compound	case	method	remark	result
BC adsorbed on Ru/Si-terminated CsCl-type RuSi(110)	-	rev-vdW-DF2	the surface itself rearranges	shortest bond from adsorbate B to surface Si 2.08 Å; shortest bond from adsorbate B to surface Ru 2.13 Å; shortest bond from adsorbate C to surface Si 1.90 Å; shortest bond from adsorbate C to surface Ru 2.02 Å; B-C bond length within the adsorbate 1.57 Å
interstitial hydrogen in amorphous gallium zinc oxide (Ga:Zn = 1:5)	averaged over 17 sites, each with 2 Zn neighbours	HSE06 hybrid DFT	a learned potential made the glass; not checked against measurements	lowest single-hop barrier (charge -1, H moves among the metals) 0.83 eV